Calculated properties

an O vacancy with added F near the interface of orthorhombic Hf0.5Zr0.5O2(100) on amorphous SiO2, 0.3 Å into the orthorhombic Hf0.5Zr0.5O2 from interface 1 | TASK (remark: one site in one model; one charge is only metastable; the same calculation in HSE06 missed its lab check) | transition level above valence band of orthorhombic Hf0.5Zr0.5O2 (+1/0) 5.82 eV | transition level above valence band of orthorhombic Hf0.5Zr0.5O2 (+1/-1) 5.48 eV
cubic diamond (C), V_{C}–V_{C} center, most stable geometry for each charge state | HSE06 (remark: the spin is unsure) | lowest principal value of the elastic dipole (positive if it expands the crystal) (charge -1, Fermi level at the valence band top) -6.0 eV | middle principal value of the elastic dipole (positive if it expands the crystal) (charge -1, Fermi level at the valence band top) -0.9 eV | highest principal value of the elastic dipole (positive if it expands the crystal) (charge -1, Fermi level at the valence band top) 4.9 eV
amorphous oxide with a metal composition of In:Ga:Zn = 4:2:3, H atom (of a hydroxyl; nearest O at 1.010 and 1.50 Å; its O has In at 2.08 Å (which has 6 O), In at 2.18 Å (5 O), Zn at 2.27 Å (5 O)) at interstitial H (charge +1; as a hydroxyl; nearest metals Zn at 2.5 Å, Zn at 2.5 Å, In at 2.5 Å, Ga at 2.8 Å and Ga at 2.8 Å) | r²SCAN (remark: such values missed their lab check, which had only other elements; a learned potential made the glass) | quadrupole coupling C_Q of ²H 0.172 MHz | field-gradient asymmetry η 0.12
reaction Ti(CH3)2Cp2* + H* → Ti(CH3)2(Cp)* + CpH* on Al-terminated Al3Ti(110) | rev-vdW-DF2 (remark: this method missed its lab check; only an estimate, as no saddle converged) | activation barrier from the separately adsorbed reactants 2.02 eV